Calculated properties

| crystal | symmetry | method | remark | result | measured |
|---|---|---|---|---|---|
| lanthanum ferrite | P3m1 | LDA | - | largest spin moment on one atom 3.800 μB | LaFeO3 (orthorhombic perovskite, Pnma): ordered moment 4.4 μB (for Fe, neutron diffraction) |
| InSbTe4 | Cmmm | MACE-MPA-0 (machine-learned potential) | without LO-TO splitting | highest zone-center phonon frequency 136 cm⁻¹ | - |
| ordered AlP₀.₅As₀.₅ | P3m1 | PBE | - | volume 22.2 Å³ per atom | - |
| MgCu2-type SrAl₂ | - | PW91 | - | lowest optical phonon at the zone centre (negative if imaginary) 127.8 cm⁻¹ | - |